amorphous SiO$_{2}$ with 4.1 OH/nm², MoO2Cl2 adsorbed on a full inhibitor layer of trimethoxy(phenyl)silane (bound by SiPh(OMe)3 + H* → SiC8H11O2* + CH4O; 2.1 per nm²), less one molecule per cell,, 1.45 nm² cell, gas at 10 Pa; transition-state theory on r2SCAN+rVV10 (remark: not checked against measurements; one patch of a glass that a learned potential made; the reference layer relaxed to a lower form; the slab has a lower form; with estimated vibrations); log10 of the equilibrium fractional coverage by the intact molecule at 400 °C, ignoring reactions -6.5
bare (110) face of molybdenum, GaCl3 adsorbed on a full inhibitor layer of butanethiol (bound by BuSH → C4H9S* + ½ H2; 5.9 per nm²), less one molecule per cell,, 1.54 nm² cell, gas at 10 Pa; transition-state theory on rev-vdW-DF2//r2SCAN+rVV10 (remark: not checked against measurements; with estimated vibrations); log10 of the equilibrium fractional coverage by the intact molecule at 250 °C, ignoring reactions -9.6
amorphous Al$_{2}$O$_{3}$ with 7.2 OH/nm², bis(ethylcyclopentadienyl)ruthenium adsorbed on a full inhibitor layer of ethanol (bound by EtOH + OH* → C2H5O* + H2O; 5.4 per nm²), less one molecule per cell,, 1.11 nm² cell, gas at 10 Pa; transition-state theory on rev-vdW-DF2//r2SCAN+rVV10 (remark: not checked against measurements; one patch of a glass that a learned potential made; the slab has a lower form; with estimated vibrations); log10 of the equilibrium fractional coverage by the intact molecule at 250 °C, ignoring reactions -7.6
amorphous Ta$_{2}$O$_{5}$ with 4.7 OH/nm², HfCl4 adsorbed on a full inhibitor layer of acetylacetone (enol) (bound by Hacac + OH* → C5H7O2* + H2O; 3.1 per nm²), 1.27 nm² cell, gas at 10 Pa; transition-state theory on rev-vdW-DF2//r2SCAN+rVV10 (remark: not checked against measurements; one patch of a glass that a learned potential made; the slab has a lower form; with estimated vibrations); log10 of the equilibrium fractional coverage by the intact molecule at 250 °C, ignoring reactions -0.1
bare (110) face of tungsten, isopropoxodimethylaluminium adsorbed, 1.13 nm² cell, gas at 10 Pa; transition-state theory on optB88-vdW//r2SCAN+rVV10 (remark: not checked against measurements); log10 of the equilibrium fractional coverage by the intact molecule at 250 °C, ignoring reactions 0.0
clean TiN(100) surface, (1-ethyl-1,4-cyclohexadiene)(ethylbenzene)ruthenium adsorbed on a full inhibitor layer of ethanol (bound by EtOH → C2H5O* + ½ H2; 6.7 per nm²), less one molecule per cell,, 1.78 nm² cell, gas at 10 Pa; transition-state theory on rev-vdW-DF2//r2SCAN+rVV10 (remark: not checked against measurements; its electronic state is in doubt; with estimated vibrations); log10 of the equilibrium fractional coverage by the intact molecule at 250 °C, ignoring reactions -9.7
bare Ru(0001), tetrakis(dimethylamido)hafnium adsorbed on a full inhibitor layer of benzenethiol (bound by PhSH → C6H5* + S* + ½ H2; 1.9 per nm²), less one molecule per cell,, 1.57 nm² cell, gas at 10 Pa; transition-state theory on r2SCAN+rVV10 (remark: not checked against measurements; with estimated vibrations); log10 of the equilibrium fractional coverage by the intact molecule at 250 °C, ignoring reactions -1.4
bare (111) face of copper, RuO4 adsorbed on a full inhibitor layer of pivalic acid (bound by tBuCOOH → C5H9O2* + ½ H2; 3.4 per nm²), less one molecule per cell,, 1.48 nm² cell, gas at 10 Pa; transition-state theory on r2SCAN+rVV10 (remark: not checked against measurements; the inhibitors move aside, over an unknown barrier; with estimated vibrations); log10 of the equilibrium fractional coverage by the intact molecule at 250 °C, ignoring reactions 0.0
wurtzite CoO(0001) with 5.7 bridging OH per nm² (a model of cobalt's native oxide), H2 adsorbed on a full inhibitor layer of acetylacetone (enol) (bound by Hacac + OH* → C5H7O2* + H2O; 2.8 per nm²), 1.40 nm² cell, gas at 10 Pa; transition-state theory on r2SCAN+rVV10 (remark: this method missed its lab check on layers' densities and losses); log10 of the equilibrium fractional coverage by the intact molecule at 250 °C, ignoring reactions -8.1
amorphous Si$_{3}$N$_{4}$ with 4.3 NH$_{2}$ and 4.3 NH per 100 Å² of surface, SiH2I2 adsorbed, 1.16 nm² cell, gas at 10 Pa; transition-state theory on optB88-vdW//r2SCAN+rVV10 (remark: not checked against measurements; one patch of a glass that a learned potential made; the adsorbed molecule has a nearly broken bond; the slab has a lower form); log10 of the equilibrium fractional coverage by the intact molecule at 250 °C, ignoring reactions -4.7
hydroxylated monoclinic ZrO2(-111), with 4.5 bridging OH per nm², tricarbonyl(trimethylenemethane)ruthenium adsorbed on a full inhibitor layer of (dimethylamino)trimethylsilane (bound by SiMe3(NMe2) + H* → SiC3H9* + C2H7N; 3.0 per nm²), less one molecule per cell,, 1.33 nm² cell, gas at 10 Pa; transition-state theory on optB88-vdW//r2SCAN+rVV10 (remark: not checked against measurements; with estimated vibrations); log10 of the equilibrium fractional coverage by the intact molecule at 250 °C, ignoring reactions -4.0
amorphous HfO$_{2}$ with 6.7 OH/nm², tricarbonyl(trimethylenemethane)ruthenium adsorbed on a full inhibitor layer of (dimethylamino)trimethylsilane (bound by SiMe3(NMe2) + H* → SiC3H9* + C2H7N; 2.5 per nm²), less one molecule per cell,, 1.19 nm² cell, gas at 10 Pa; transition-state theory on r2SCAN+rVV10 (remark: not checked against measurements; one patch of a glass that a learned potential made; with estimated vibrations); log10 of the equilibrium fractional coverage by the intact molecule at 250 °C, ignoring reactions -7.0
bare (0001) face of cobalt, MoO2Cl2 adsorbed on a full inhibitor layer of (dimethylamino)trimethylsilane (bound by SiMe3(NMe2) → SiC5H14N* + ½ H2; 2.0 per nm²), less one molecule per cell,, 1.47 nm² cell, gas at 10 Pa; transition-state theory on rev-vdW-DF2//r2SCAN+rVV10 (remark: not checked against measurements; with estimated vibrations); log10 of the equilibrium fractional coverage by the intact molecule at 400 °C, ignoring reactions 0.0
Cu$_{2}$O(100) with 5.6×10¹⁴ cm⁻² bridging OH (copper native oxide model), bis(ethylcyclopentadienyl)ruthenium adsorbed on a full inhibitor layer of acetic acid (bound by AcOH + OH* → C2H3O2* + H2O; 5.6 per nm²), 1.43 nm² cell, gas at 10 Pa; transition-state theory on HSE06-D3(BJ)//r2SCAN+rVV10 (remark: not checked against measurements; with estimated vibrations); log10 of the equilibrium fractional coverage by the intact molecule at 250 °C, ignoring reactions -8.9
a-WO$_{3}$ surface (4.1 OH nm⁻²) representing the native oxide of tungsten, tricarbonyl(trimethylenemethane)ruthenium adsorbed on a full inhibitor layer of acetic acid (bound by AcOH + OH* → C2H3O2* + H2O; 3.4 per nm²), less one molecule per cell,, 1.46 nm² cell, gas at 10 Pa; transition-state theory on optB88-vdW//r2SCAN+rVV10 (remark: not checked against measurements; one patch of a glass that a learned potential made; with estimated vibrations); log10 of the equilibrium fractional coverage by the intact molecule at 250 °C, ignoring reactions -5.3
bare Pt(111), tricarbonyl(trimethylenemethane)ruthenium adsorbed on a full inhibitor layer of ethanol (bound by EtOH → C2H5O* + ½ H2; 4.2 per nm²), 1.67 nm² cell, gas at 10 Pa; transition-state theory on rev-vdW-DF2//r2SCAN+rVV10 (remark: not checked against measurements; the reference layer relaxed to a lower form; with estimated vibrations); log10 of the equilibrium fractional coverage by the intact molecule at 250 °C, ignoring reactions -10.8